First-principles data

Compound & Symmetry & System & Theory & Result \\
\hline
Fe$_{3}$Sn & #194 & Bi-on-Sn substitution, 1 out of 6 & r²SCAN+rVV10 & DOS near E$_{F}$ (about ±0.4 eV) 0.511 states/eV per atom; DOS spin polarization near E$_{F}$ -25.01 %; cell spin magnetic moment 46.18 μB; max. atomic spin moment m$_{s}$ 2.667 μB \\
CdI2-type ZrTe$_{2}$ & - & Bi-on-Te substitution, 1 out of 18 & r²SCAN+D3(BJ) & DOS near E$_{F}$ (about ±0.4 eV) 0.283 states/eV per atom \\
Sn$_{3}$Si$_{5}$ & #160 & neutral missing Si atom (site 5 of 5), cell size N$_{atoms}$ = 32 & r²SCAN+rVV10 & DOS near E$_{F}$ (about ±0.4 eV) 0.151 states/eV per atom \\
ThNi2Ge2 & I4/mmm & Sb substituting for Ge, under +0.75% of biaxial strain in the (001) plane (on the ordered crystal's own axes), 10% Sb & r2SCAN & DOS near E$_{F}$ (about ±0.4 eV) 0.547 states/eV per atom \\